Calculated properties

[HSE06+rVV10 on r²SCAN+rVV10 geometries] one Ca atom on unsupported monolayer h-BN with a hole formed by removing one N and its three neighbours, its 6 rim atoms each bonded to one H (remark: the same calculation in r2SCAN+rVV10 missed its lab check): binding energy (at its deepest site, against the free atom, positive if bound) = 0.26 eV, energy relative to the free atom (at the transition state for passing through) = 1.23 eV, energy relative to an adatom on the pristine sheet (at its deepest site) = -0.04 eV, energy relative to an adatom on the pristine sheet (at the transition state for passing through) = 1.44 eV
[RPBE at r²SCAN's lattice] hexagonal GaN, (F_i + Be_Ga) complex, charge -1, Cs symmetry, local vibrational mode: the 2nd highest of 7 (remark: may lie within the host's longitudinal optical band): harmonic wavenumber = 763 cm-1
[binary-encounter-Bethe (BEB) theory on G0W0 levels//ωB97X-D3(BJ)] gaseous As(O)H, name: hydridooxoarsenic (remark: not checked against measurements): total electron-impact ionization cross section at 12 eV = 0.203 Å², total electron-impact ionization cross section at 15 eV = 0.891 Å², total electron-impact ionization cross section at 20 eV = 2.16 Å², total electron-impact ionization cross section at 30 eV = 3.94 Å², total electron-impact ionization cross section at 50 eV = 5.38 Å², total electron-impact ionization cross section at 70 eV = 5.69 Å²
[r²SCAN] amorphous indium gallium zinc oxide with an atomic ratio of In:Ga:Zn = 1:2:1, 12 O atoms (those within 4 Å of the defect) at an O vacancy holding one H (charge -1; as H on metal; the missing O was bonded to 1 In and 2 Ga; nearest metals Ga at 1.9 Å, Ga at 1.9 Å, Zn at 3.0 Å, Ga at 3.1 Å and Ga at 3.2 Å) (remark: not checked against measurements; a learned potential made the glass; it may ionize in a larger cell; metals trap two of the electrons, and in HSE06 such forms are almost never as stable as charge +1; includes a lasting rearrangement of the glass; without the cell's charged background, about 0.2 eV higher per unit of positive charge): mean initial-state O 1s binding-energy shift (relative to the same atoms without the defect) = 0.01 eV
[PBEsol on HSE06 geometries] monoclinic ZrO2, (Ge_Zr + F_O) complex, defect charge 0, S = 1/2, O position (3 × Zr, d_avg = 2.09 Å), ~C1 point symmetry (remark: this charge is never the stable one): net spin on all the F atoms = 0.04 electrons, net spin on all the Ge atoms = 0.42 electrons, net spin on all the O atoms = 0.47 electrons, net spin on all the Zr atoms = 0.07 electrons
[optB88-vdW//rev-vdW-DF2] reaction Si2Cl6* → 2 SiCl3* on Si-terminated NbSi2(10-12) precovered with 5.2 I per nm², 1.53 nm² surface supercell (remark: the same calculation in rev-vdW-DF2 missed its lab check on clean surfaces' barriers; only an estimate, as no saddle converged): activation barrier from the adsorbed reactant = 1.76 eV, energy of the transition state relative to the gas-phase reactant = 0.98 eV
[binary-encounter-Bethe (BEB) theory on G0W0 levels//ωB97X-D3(BJ)] gaseous AsCl2(SMe), name: dichloro(methanethiolato)arsine (remark: not checked against measurements): total electron-impact ionization cross section at 70 eV = 17.7 Å², total electron-impact ionization cross section at 100 eV = 16.7 Å², total electron-impact ionization cross section at 200 eV = 12.7 Å², total electron-impact ionization cross section at 500 eV = 7.14 Å², total electron-impact ionization cross section at 1000 eV = 4.25 Å²
[r²SCAN] amorphous Ga-Zn-O with Ga:Zn = 1:1, O atom (bonded to 3 Ga; 2.94 Å from the defect) at interstitial H (charge -1; as H on metal; nearest metals Zn at 1.7 Å, Ga at 1.8 Å, Zn at 3.1 Å, Zn at 3.2 Å and Ga at 3.2 Å) (remark: not checked against measurements; a learned potential made the glass; usually not the lowest form at this charge; without the cell's charged background, about 0.2 eV higher per unit of positive charge; with the core hole its sign may differ): initial-state O 1s binding-energy shift (relative to its element's mean in the defect-free film) = 0.10 eV, initial-state O 1s binding-energy shift (relative to the same atom without the defect) = -0.21 eV
[HSE06 on r²SCAN geometries] isolated Ir atom dissolved in a-SiOₓ of composition x = 1.75, charge state 0, ground-state site in each structural model, averaged over models (remark: not checked against measurements; the glass is a bond-switching model): solution energy (against a free Ir atom) = -3.58 eV
[HSE06-D3(BJ)//r²SCAN+rVV10] β-ZrF4(100) plus one ZrF4 formula unit, reaction Zr(HCOO)2* + F* + HCOOH(g) → Zr(HCOO)3* + HF(g) at the added Zr atom (originally bonded to 6 F), surface unit cell of 1.54 nm² (remark: not checked against measurements): reaction energy of the ligand's uptake = -0.18 eV
[r²SCAN+rVV10] initially bare InP(110), after adsorbing 8.2 Br per nm², 1.47 nm² cell (remark: a rebuilt layer, which a real surface needn't reach): mean Bader charge (added Br bonded to 2 In) = -0.55 e, mean Br-In bond length (added Br bonded to 2 In) = 2.744 Å
[rev-vdW-DF2//r²SCAN+rVV10] clean AlN(10-10), reaction Si2H6(g) → SiH3* + SiH3* (dissociative adsorption; SiH3 goes to the N atom and SiH3 to the Al atom) at two bonded surface atoms (bare Al and bare N), 1.23 nm² cell (remark: not checked against measurements; other bonds change too): reaction energy (from the separated reactants to the product) = -2.64 eV
[LDA] rutile TiO2 with 4 Ti replaced by V, plus 1 Ti vacancy, per 16 formula units, minimum-energy configuration among those examined, no residual stress, sp. gr. C2, rutile parent-cell axes (a ≤ b) (remark: not checked against measurements; functionals disagree on how polar it is; undoped rutile TiO2 comes out much too soft; includes local shifts around the defects): mean polar displacement of Ti along a = 0.006 Å, mean polar displacement of Ti along b = 0.006 Å, mean polar displacement of Ti along c = 0.000 Å
[HSE06 ΔSCF on r²SCAN+rVV10 geometries] fluorinated monoclinic HfO2(-111), with 18.3 F per nm², surface Hf atom (bonded to 3 O, 4 F and H; 2.2 Å below the adsorbate-free surface's top heavy atom) beside intact adsorbed SiHMe3, coverage 0.76 per nm² (remark: its lab check passed, but had no case like this; the surface is metastable, as it has a lower form; its calibration, in a metal, may not carry over; a bond of the surface opens; less sure for a transition metal in a compound): core-level Hf 4f7/2 binding energy (from the vacuum level of the adsorbate-free surface, calibrated to one measured line) = 24.76 eV
[r²SCAN] orthorhombic TiSi2 in Fddd, no. 70, Bi_Ti defect (remark: not checked against measurements): solution energy (against bulk Bi and bulk Ti) = 6.34 eV
[LAK on r²SCAN geometries] amorphous In-Ga-O with In:Ga = 2:1, O atom (bonded to 3 In and 1 Ga; 3.11 Å from the defect) at interstitial H (charge -1; as a hydroxyl; nearest metals In at 2.4 Å, In at 2.5 Å, In at 2.5 Å, In at 2.6 Å and Ga at 3.0 Å) (remark: such values missed their lab check; a learned potential made the glass; metals trap two of the electrons, and in HSE06 such forms are almost never as stable as charge +1; includes a lasting rearrangement of the glass): quadrupole coupling C_Q of ¹⁷O = 3.97 MHz
[ωB97M-V//r²SCAN+rVV10] β-Si3N4(0001) with a NH2 coverage of 6.0 nm⁻² and a NH coverage of 6.0 nm⁻², etch step (*N)2(*NH)Si(NH2) + HF(g) + HF(g) → (*N)(*NH)SiF(NH2) + *NH + HF(g) (HF breaking the Si-N back bond (to *N), with a second HF as the proton's relay), surface unit cell of 1.50 nm² (remark: r2SCAN+rVV10 missed its lab check on barriers; a better way to the gas may need less; a higher saddle may lie on the way; the saddle covers only a later part of the step): overall barrier (largest rise from any state to a later one, desorption included) = 2.04 eV
[PBEsol on HSE06 geometries] cubic Y2O3 in Ia-3, N on O's site next to interstitial H, charge +1, spin 1/2, about C1 symmetry, nucleus: O with 4 Y at 2.25 to 2.34 Å, 3.02 Å from the atom with the most spin (remark: this charge is never the stable one): isotropic ¹⁷O hyperfine coupling a = -1.16 MHz, axial ¹⁷O hyperfine coupling b (A∥ = a + 2b) = -3.54 MHz, quadrupole coupling eQVzz/h of ¹⁷O = -1.15 MHz, net spin on the atom (in its Voronoi cell) = 0.022 electrons
[r²SCAN+rVV10//rev-vdW-DF2] decomposition of AlI3* to AlI2* + I* over Al/Co-terminated CoAl(110) in the presence of preadsorbed atomic chlorine (6.6 atoms/nm²), 0.91 nm² surface supercell (remark: the same calculation in rev-vdW-DF2 missed its lab check on clean surfaces' barriers; the saddle has no imaginary mode on a rigid slab; the layer rearranges into a higher form than its reference, and a lower one may exist; any barrier to entering the layer is left out; the slab's lower magnetic state isn't used): energy of the transition state relative to the gas-phase reactant = -0.79 eV
[HSE06 on r²SCAN geometries] amorphous indium gallium zinc oxide with an atomic ratio of In:Ga:Zn = 1:3:6, O atom (bonded to 2 In and 2 Zn; 3.20 Å from the defect) at an O vacancy (charge +2; the missing O was bonded to 1 Ga and 3 Zn; nearest metals Zn at 1.7 Å, Ga at 2.3 Å, Ga at 2.6 Å, Zn at 2.8 Å and Zn at 2.8 Å) (remark: such values missed their lab check; a learned potential made the glass; includes a lasting rearrangement of the glass): quadrupole coupling C_Q of ¹⁷O = 1.95 MHz
[harmonic transition-state theory on optB88-vdW//rev-vdW-DF2] reaction Al(N(CH3)2)3* → Al(N(CH3)2)2* + N(CH3)2* on Al/Sc-terminated Al3Sc(111) precovered with 3.4 N(CH3)2 per nm², 2.03 nm² surface supercell (remark: the same calculation in rev-vdW-DF2 missed its lab check on clean surfaces' barriers; the layer rearranges into a higher form than its reference, and a lower one may exist; any barrier to entering the layer is left out; may be too fast, as any rise to the separated fragments isn't counted): log10 of the reaction probability per collision from the gas (300 °C, if the layer doesn't block it) = -5.7
[harmonic transition-state theory on optB88-vdW//rev-vdW-DF2] splitting of CHNH* into CH* and NH* on the scandium/silicon-terminated (010) face of ScSi (c the shortest axis, b the longest) (remark: the same calculation in rev-vdW-DF2 missed its lab check on barriers): log10 of the forward rate constant in s⁻¹ (200 °C) = 2.0, log10 of the forward rate constant in s⁻¹ (300 °C) = 4.0, log10 of the forward rate constant in s⁻¹ (400 °C) = 5.4, log10 of the backward rate constant in s⁻¹ (300 °C, per site at unit coverages) = 1.9
[r²SCAN-D4/SMD//B3LYP-D4] HF2⁻-induced splitting of SiH2(GeH3)-GeH3 (SiGe model cluster) at its Si–Ge bond under aqueous conditions, +1 explicit H2O, [etchant] = 1 M, associative route (remark: this method missed its lab check; with so few waters the separated reactants lie too high, so the etchant seems too reactive): Gibbs energy of the reactant complex relative to the separated reactants (25 °C) = 30.4 kJ/mol, Gibbs energy of the first transition state relative to the separated reactants (Si-F forms, 25 °C) = 66.6 kJ/mol, Gibbs energy of the intermediate relative to the separated reactants (adduct, 25 °C) = 52.4 kJ/mol, Gibbs energy of the second transition state relative to the separated reactants (Si-Ge breaks and 2 H transfers, 25 °C) = 87.1 kJ/mol, Gibbs energy of the product complex relative to the separated reactants (25 °C) = -43.7 kJ/mol
[r²SCAN+rVV10] hydroxylated (111) surface of bixbyite-type In2O3, bearing 3.4 bridging OH groups per square nanometre, reaction O-SnMe(NMe2)2* + H2O → O-SnMe(NMe2)(OH)* + HNMe2 (co-reactant's ligand exchange; following O-H* + SnMe(NMe2)3 → O-SnMe(NMe2)2* + HNMe2; the grafted Sn is bonded to one O of the surface), surface cell area 1.78 nm²: zero-point correction to the activation barrier (from the adsorbed state) = 0.00 eV, zero-point correction to the transition-state energy (relative to the separated reactants) = 0.10 eV, zero-point correction to the adsorption energy before reaction = 0.10 eV, zero-point correction to the reaction energy (from the separated reactants to the separated products) = 0.14 eV
[HSE06 on r²SCAN+rVV10 geometries] Lu-substituted polar orthorhombic HfO2 with Lu on 6.25% of cation sites and 1.56% of the O sites vacant to compensate it, (111)-oriented film at 0% biaxial strain, single Hf30Lu2O63 special quasirandom structure (remark: not checked against measurements): calculated band gap (counting any defect levels) = 5.0 eV
[HSE06 on r²SCAN geometries] amorphous In-Zn-O with In:Zn = 1:2, Zn atom (bonded to 4 O; 3.94 Å from the defect) at interstitial H (charge -1; as a hydroxyl; nearest metals Zn at 2.7 Å, In at 2.7 Å, Zn at 2.8 Å, Zn at 3.1 Å and Zn at 3.1 Å) (remark: such values missed their lab check; a learned potential made the glass; it may ionize in a larger cell; metals trap two of the electrons, and in HSE06 such forms are almost never as stable as charge +1; includes a lasting rearrangement of the glass): quadrupole coupling C_Q of ⁶⁷Zn = -13.7 MHz
[rev-vdW-DF2] sublimation La2(C4H14NSi2)6(s) → La2(C4H14NSi2)6(g) (C4H14NSi2 has SMILES C[SiH](C)[N-][SiH](C)C), molecular solid, P-1, 2 f.u. per primitive cell (remark: this method missed its lab check on differences between like compounds): change in zero-point energy on sublimation = -4.3 kJ/mol
[PBEsol + harmonic transition-state theory on rescaled r²SCAN geometries and vibrations] hexagonal Re in P63/mmc, no. 194, carbon diffusing interstitially, direction of maximum diffusivity, lying in (001), in 1 bar CH4 + 1 bar H2, extrapolated from the dilute limit ignoring compound formation (remark: the same calculation in r2SCAN missed its lab check on diffusivities): log10 of the permeability in atoms/(m s) (100 °C) = -21.9, log10 of the permeability in atoms/(m s) (400 °C) = 0.4
[r²SCAN] amorphous In-Ga-Zn oxide (In:Ga:Zn = 3:1:1), O atom (bonded to 4 In; 3.51 Å from the defect) at an O vacancy holding one H (charge -1; as H on metal; the missing O was bonded to 4 In; nearest metals In at 2.2 Å, In at 2.3 Å, In at 2.5 Å, In at 2.6 Å and Ga at 3.5 Å) (remark: such values missed their lab check; a learned potential made the glass; it may ionize in a larger cell; metals trap two of the electrons, and in HSE06 such forms are almost never as stable as charge +1): quadrupole coupling C_Q of ¹⁷O = 2.01 MHz, field-gradient asymmetry η = 0.89
[optB88-vdW//rev-vdW-DF2] the reaction H2O* → OH* + H* on Rh(211) precovered with 1.7 (Cp) per nm², 1.78 nm² cell (remark: the same calculation in rev-vdW-DF2 missed its lab check on clean surfaces' barriers; the search may have missed a lower arrangement of the layer; any barrier to entering the layer is left out): energy of the transition state relative to the gas-phase reactant = 0.08 eV
[r²SCAN on r²SCAN+rVV10 geometries] a free-standing (101) film of 6 cation layers cut from anatase (I41/amd) TiO2, 2×1 cell, bare, doped with 2 Dy for Ti and 1 O vacancy per 39 Å² cell, dopants in the middle layers (remark: not checked against measurements): solution energy (taking up bixbyite Dy2O3 and giving off rutile TiO2) = 1.010 eV per Dy, magnitude of the change on doping in the vacuum-level step = 0.18 eV
[RPBE//r²SCAN+rVV10] (110)-oriented MgF2 surface, ligand transfer F* + HBr → Br* + HF, which hands Br to a top Mg atom (originally bonded to 5 F), surface unit cell of 1.58 nm² (remark: not checked against measurements): adsorption energy before reaction (negative if bound) = -0.24 eV